When Mg4ZnO5 (C2/m) is calculated with HSE, the calculated least direct gap is 5.76 eV.